Calculated properties

Crystal & Symmetry & Theory & Result \\
\hline
monoclinic LuGa$_3$O$_6$ & C2/c, #15 & DFT-r2SCAN & net magnetization 0.0 Bohr magnetons per atom \\
KMn4As3 & P4/mmm & DFT-HSE06 & calculated direct band gap 1.22 eV \\